Computed values

According to r2SCAN meta-GGA, Sr₄BiAs (strontium bismuth arsenide) (space group Cmcm) has a volume per atom of 36.4 Å^3/atom.
According to DFT-LDA, Ge₂P₂Te₅ (space group P3̄m1) (remark: doubtful: the gap is so narrow that the bands may be crossed or inverted) has a theoretical E_gap of 0.11 eV.
According to mBEEF, TaZrMo2P4 (space group Pmm2) has a formation energy of -0.80 eV/atom.
According to DFT (PBEsol), Sc₂TaNbO₈ (scandium tantalum niobium oxide) (space group C2) has a transverse acoustic velocity v_T in polycrystalline form of 3.144 km/s and an elastic-constant Debye temperature T_D of 474.7 K.